{"compound": "CrF₆KSr", "space_group": "P3̄1c", "method": "r2SCAN+U", "occupation n_3p per K atom": 6.0, "band center ε_3p − E_VBM of occupied K states [eV]": -11.18, "occupation n_3d per Cr atom": 3.9, "band center ε_3d − E_VBM of occupied Cr states [eV]": -1.95, "occupation n_2p per F atom": 5.7, "band center ε_2p − E_VBM of occupied F states [eV]": -3.38}
{"compound": "Al₂As₂Cs₂O₇", "space_group": "Imm2", "method": "r2SCAN", "occupation n_4p per As atom": 1.8, "band center ε_4p − E_VBM of occupied As states [eV]": -3.80, "occupation n_2p per O atom": 5.1, "band center ε_2p − E_VBM of occupied O states [eV]": -2.87}
{"compound": "Mg8IrPd2", "space_group": "Immm", "method": "r2SCAN", "occupation n_5d per Ir atom": 8.7, "centre of gravity of the occupied Ir 5d states with respect to the Fermi energy [eV]": -2.16, "occupation n_4d per Pd atom": 9.7, "centre of gravity of the occupied Pd 4d states with respect to the Fermi energy [eV]": -3.28}
{"compound": "SnP2Se3S3", "space_group": "R3", "method": "r2SCAN+rVV10", "occupation n_5s per Sn atom": 1.3, "band center ε_5s − E_VBM of occupied Sn states [eV]": -7.91, "occupation n_5p per Sn atom": 2.0, "occupation n_3p per P atom": 3.0, "occupation n_4p per Se atom": 4.3, "band center ε_4p − E_VBM of occupied Se states [eV]": -2.38}
{"compound": "Fr2KTaPo4", "space_group": "I-42m", "method": "r2SCAN+rVV10", "occupation n_3p per K atom": 6.0, "band center ε_3p − E_VBM of occupied K states [eV]": -14.03, "occupation n_5d per Ta atom": 3.7, "band center ε_5d − E_VBM of occupied Ta states [eV]": -1.65, "occupation n_6p per Po atom": 4.7, "band center ε_6p − E_VBM of occupied Po states [eV]": -1.25}
{"compound": "Li2O2", "space_group": "Pnma", "method": "r2SCAN", "occupation n_2p per O atom": 4.7, "band center ε_2p − E_VBM of occupied O states [eV]": -3.63}
{"compound": "AlInMnTe₄", "space_group": "I4̄", "method": "r2SCAN+rVV10", "occupation n_5s per Te atom": 1.7, "band center ε_5s − E_VBM of occupied Te states [eV]": -10.75, "occupation n_5p per Te atom": 4.5, "band center ε_5p − E_VBM of occupied Te states [eV]": -2.13}
{"compound": "Na₂Np₂O₇Rb", "space_group": "P1̄", "method": "r2SCAN+U", "occupation n_4p per Rb atom": 5.9, "band center ε_4p − E_VBM of occupied Rb states [eV]": -9.67, "occupation n_6d per Np atom": 1.6, "band center ε_6d − E_VBM of occupied Np states [eV]": -3.71, "occupation n_5f per Np atom": 3.6, "band center ε_5f − E_VBM of occupied Np states [eV]": -1.86}
{"compound": "Ba₂In₅SnSr₃", "space_group": "P6̄m2", "method": "r2SCAN", "occupation n_5p per Ba atom": 6.0, "centre of gravity of the occupied Ba 5p states with respect to the Fermi energy [eV]": -14.57, "occupation n_5s per In atom": 1.3, "centre of gravity of the occupied In 5s states with respect to the Fermi energy [eV]": -5.41, "occupation n_5p per In atom": 2.6, "centre of gravity of the occupied In 5p states with respect to the Fermi energy [eV]": -2.34}
{"compound": "delta-Al₃Pd₂", "space_group": "P3̄m1", "method": "r2SCAN", "occupation n_4d per Pd atom": 9.3, "centre of gravity of the occupied Pd 4d states with respect to the Fermi energy [eV]": -4.31, "occupation n_3p per Al atom": 2.1, "centre of gravity of the occupied Al 3p states with respect to the Fermi energy [eV]": -3.71}
{"compound": "B₂O₆W", "space_group": "C2/m", "method": "r2SCAN+rVV10", "occupation n_5d per W atom": 3.1, "band center ε_5d − E_VBM of occupied W states [eV]": -5.44, "occupation n_2p per B atom": 1.0, "band center ε_2p − E_VBM of occupied B states [eV]": -5.22, "occupation n_2p per O atom": 4.9, "band center ε_2p − E_VBM of occupied O states [eV]": -3.54}
{"compound": "AgSe₄Ti₂", "space_group": "P2/m", "method": "r2SCAN", "occupation n_4d per Ag atom": 9.8, "centre of gravity of the occupied Ag 4d states with respect to the Fermi energy [eV]": -4.39, "occupation n_3d per Ti atom": 2.7, "centre of gravity of the occupied Ti 3d states with respect to the Fermi energy [eV]": -2.95, "occupation n_4p per Se atom": 4.6, "centre of gravity of the occupied Se 4p states with respect to the Fermi energy [eV]": -3.56}